First-principles data

r²SCAN+SOC predicts that Fe2IrGa (space group P4/mmm) has an orbital moment of Fe for c-axis magnetisation of 0.079 μB, an orbital moment of Fe for a-axis magnetisation of 0.083 μB and an orbital moment of Ir for a-axis magnetisation of 0.060 μB. r²SCAN predicts that the Mössbauer hyperfine parameters of 193Ir in Ir1 Ni6 Zn2 (space group C2/m) has a quadrupole splitting ΔEQ of Ir of 0.74 mm/s, an electric field gradient Vzz at Ir of 4.77 ×10²¹ V/m² and a quadrupole asymmetry parameter for iridium of 0.21. r²SCAN predicts that Ag2 Ba6 O1 (space group Pc) has an E_coh of 3.01 eV per atom, a total density of states (TDOS) at EF of 0.62 per eV per atom, a γ_band of 13.14 mJ/(mol K²) and a volumetric mass density of 4.82 g cm⁻³. r²SCAN with HSE06 band edges predicts that antisite N on the B sublattice in B5 I1 Mg8 N10 (space group Imma) (lattice site 8h, frac. coords 0 0.04 0.65, in the growth limit where the defect forms most readily) (remark: further charges may be stable) has a formation energy (charge +2, Fermi level at VBM) of 0.07 eV.